halfway point between AbBcBbA BcCaCcB and AbBcBbA CaAbAaC stacking in a parallel bilayer of WSi2N4, vertical pressure Pz = 1 GPa, site labels in bottom-up order, uppercase anions | HSE06-D3(BJ) on r2SCAN+rVV10 geometries (remark: not checked against measurements; sensitive to the layer spacing, which this method didn't relax) | energy (enthalpy) relative to AbBcBbA BcCaCcB stacking 21.98 meV per unit cell